Simulation summary

isolated slab with 6 metal-atom layers built from bulk ferroelectric Pca21 HfO₂ in the (100) orientation, polarization along c, NH₃ adsorbed on both sides, 2 per side per 25 Å² surface cell
functional: PBEsol on r2SCAN+rVV10 geometries
remark: not checked against measurements; it may have no barrier to the lower form; only metastable
specific surface energy (mean of both faces, relative to the crystal and free NH3 at 0 K): 0.47 J m-2
formation energy relative to monoclinic P21/c bulk and gas-phase NH₃ at 0 K: 184.2 meV per cation
total-energy change on adsorption per NH₃ added to the pristine slab (negative if stabilizing): -0.915 eV

tungsten disilicide, (4 3 3̄) face, C11b structure, unreconstructed, vicinal to (110)
functional: r2SCAN+rVV10 on rescaled PBEsol geometries
remark: not checked against measurements
specific surface energy: 2.87 J m-2

a free-standing (110) film of 8 cation layers cut from tetragonal (P42/nmc) ZrO2, indexed on a 3.6 × 3.6 × 5.2 Å cell, in-plane lattice relaxed, with areas as cut, bare
functional: r2SCAN+rVV10
remark: not checked against measurements
specific surface energy (mean of both faces): 1.94 J m-2
energy with respect to the bulk monoclinic (P21/c) phase: 460.6 meV per cation
total energy of the corresponding bulk phase relative to the bulk m-phase (P21/c): 60.9 meV per cation
vacuum-level difference ΔE_vac between the two sides (absolute value): 0.01 eV

a free-standing (110) film of 10 cation layers cut from zinc blende (F-43m) AlN, indexed on a 4.4 × 4.4 × 4.4 Å cell, bare
functional: HSE06 on r2SCAN+rVV10 geometries
remark: not checked against measurements
specific surface energy (mean of both faces): 2.45 J m-2
total energy minus that of bulk wurtzite (B4, P63mc): 463.7 meV per cation
energy of the crystal that it was cut from relative to the bulk wurtzite (P63mc) phase: 51.5 meV per cation
vacuum-level difference ΔE_vac between the two sides (absolute value): 0.00 eV

unsupported 6-cation-layer Hf₀.₅Zr₀.₅O₂ (001) slab cleaved from the monoclinic P21/c phase, Hf and Zr ordered on alternate planes, bare slab biaxially strained by -3%
functional: r2SCAN on r2SCAN+rVV10 geometries
remark: not checked against measurements
specific surface energy (mean of both faces, relative to the equally strained crystal): 1.51 J m-2
relative energy (unstrained monoclinic P21/c bulk taken as zero): 487.4 meV per cation
energy of the equally strained parent crystal relative to the unstrained bulk monoclinic (P21/c) phase: 94.4 meV per cation
vacuum-level difference ΔE_vac between the two sides (absolute value): 0.11 eV

(553)-oriented aluminum surface (Fm3̄m, #225), miscut from (111), without reconstruction
functional: LDA on rescaled PBEsol geometries
remark: not checked against measurements
specific surface energy: 1.10 J m-2
observed: Al (Fm-3m): mean surface energy = 0.98 J/m² (crystal-vapor)

freestanding anatase-phase (I41/amd) TiO₂ nanosheet with (101) faces and 4 cation layers, 2×1 in-plane cell, 2 excess O bonded as peroxide on each of the two surfaces per 39 Å²
functional: PBEsol on r2SCAN+rVV10 geometries
remark: not checked against measurements
specific surface energy (mean of both faces, relative to the crystal and free O2 at 0 K): 0.99 J m-2
oxygen adsorption energy E_ads per adatom in the peroxo configuration, with respect to the clean film and O₂ (exothermic if negative): 0.496 eV
vacuum-level difference ΔE_vac between the two sides (absolute value): 0.01 eV

tantalum (Im3̄m, #229), (5 4 1̄) face, miscut from (110), without reconstruction
functional: LDA on rescaled PBEsol geometries
remark: not checked against measurements
specific surface energy: 2.84 J m-2

(211)-oriented tantalum trialuminide surface (I4/mmm, #139), outer planes as cut: Al/Al/Ta/Al at depths of 0.0/0.4/0.8/1.3 Å, axes: 3.8 × 3.8 × 8.6 Å
functional: r2SCAN+rVV10//rev-vdW-DF2
remark: not checked against measurements
specific surface energy (at mid-range chemical potentials): 2.49 J m-2

(101̄1)-oriented palladium silicide surface (P6̄2m, #189), outer planes as cut: Pd/Pd/Pd/Pd at depths of 0.0/0.5/0.8/1.1 Å
functional: optB88-vdW//rev-vdW-DF2
remark: not checked against measurements
specific surface energy (at mid-range chemical potentials): 2.02 J m-2

(201)-oriented hafnium monosilicide surface (Pnma, #62), outer planes as cut: HfSi/Hf/Hf/HfSi at depths of 0.0/0.6/0.7/1.3 Å, axes: 6.9 × 3.8 × 5.2 Å
functional: RPBE//rev-vdW-DF2
remark: not checked against measurements
specific surface energy (at mid-range chemical potentials): 2.35 J m-2

unsupported (112̄0) slab of corundum-type α-Al₂O₃ (space group R3̄c) containing 8 cation layers, indices defined for lattice constants 4.8, 4.8, 13.0 Å, nothing adsorbed
functional: LDA on r2SCAN+rVV10 geometries
remark: not checked against measurements
specific surface energy (mean of both faces): 2.40 J m-2
energy relative to the bulk α (corundum, R-3c) phase: 333.2 meV per cation
vacuum-level difference ΔE_vac between the two sides (absolute value): 0.00 eV